{"formula": "hexagonal LaGa2(10-12) on cubic NbRh3(100)", "xc": "r2SCAN+rVV10", "ideal work of separation [J m⁻²]": 3.76, "minimum interfacial distance [Å]": 2.44, "contact potential difference (CPD) [eV]": -0.58}
{"formula": "P4/mmm TiAl(110) on P4/mmm MnIr(112)", "xc": "r2SCAN+rVV10", "ideal work of separation [J m⁻²]": 4.23, "minimum interfacial distance [Å]": 2.36, "contact potential difference (CPD) [eV]": -0.11}
{"formula": "cubic TiW(100) [bcc (100)] on cubic TiC(100)", "xc": "r2SCAN+rVV10", "ideal work of separation [J m⁻²]": 4.89, "minimum interfacial distance [Å]": 2.02, "contact potential difference (CPD) [eV]": -0.52}
{"formula": "cubic AlSb(111)B on rhombohedral MgTiO3(0001)", "xc": "r2SCAN+rVV10", "ideal work of separation [J m⁻²]": 1.50, "minimum interfacial distance [Å]": 1.81, "potential step due to the interface dipole [eV]": 2.42}
{"formula": "tetragonal AlGaAs2(112) [zincblende (110)] on cubic GaN(110)", "xc": "r2SCAN+rVV10", "ideal work of separation [J m⁻²]": 1.65, "minimum interfacial distance [Å]": 1.86, "potential step due to the interface dipole [eV]": 0.23}
{"formula": "orthorhombic PtSi(100) on tetragonal PbBrF(001)", "xc": "r2SCAN+rVV10", "remark": "this method failed a lab check: work of separation", "ideal work of separation [J m⁻²]": 0.32}
{"formula": "P-31m PbSb2O6(10-11) on Fm-3m SnTe(110)", "xc": "r2SCAN+rVV10", "ideal work of separation [J m⁻²]": 0.66, "minimum interfacial distance [Å]": 2.08, "potential step due to the interface dipole [eV]": 0.38}
{"formula": "cubic TiRu(100) on tetragonal HfSiO4(110)", "xc": "r2SCAN+rVV10", "remark": "this method failed a lab check: work of separation", "ideal work of separation [J m⁻²]": 2.15}
{"formula": "TiSi2(010) (Cmcm) on orthorhombic SrBi2Ta2O9(100)", "xc": "r2SCAN+rVV10", "remark": "this method failed a lab check: work of separation", "ideal work of separation [J m⁻²]": 2.66}
{"formula": "P63/mmc Zr(10-10) on P63mc GaN(10-10)", "xc": "r2SCAN+rVV10", "remark": "this method failed a lab check: work of separation", "ideal work of separation [J m⁻²]": 3.97}
{"formula": "orthorhombic NiB(010) on tetragonal ZnGa2S4(100)", "xc": "r2SCAN+rVV10", "remark": "this method failed a lab check: work of separation", "ideal work of separation [J m⁻²]": 0.73}
{"formula": "orthorhombic NbB(111) on hexagonal MoN(10-11)", "xc": "r2SCAN+rVV10", "ideal work of separation [J m⁻²]": 4.71, "minimum interfacial distance [Å]": 1.99, "contact potential difference (CPD) [eV]": 0.46}
{"formula": "bilayer NbTe2Br2", "xc": "r2SCAN+rVV10", "remark": "this method failed a lab check: work of separation", "W_sep [J m⁻²]": 0.242}
{"formula": "Fm-3m HoTe(100) on P-3m1 Ni2In3(01-11)", "xc": "r2SCAN+rVV10", "ideal work of separation [J m⁻²]": 1.26, "minimum interfacial distance [Å]": 2.79, "contact potential difference (CPD) [eV]": -1.03}
{"formula": "C2/m Nb2Se(001) on P-6m2 InSe(0001)", "xc": "r2SCAN+rVV10", "remark": "this method failed a lab check: work of separation", "ideal work of separation [J m⁻²]": 0.44}
{"formula": "monoclinic Li3TaO4(001) on monoclinic Ga2O3(100)", "xc": "r2SCAN+rVV10", "ideal work of separation [J m⁻²]": 1.80, "minimum interfacial distance [Å]": 1.94, "potential step due to the interface dipole [eV]": -0.38}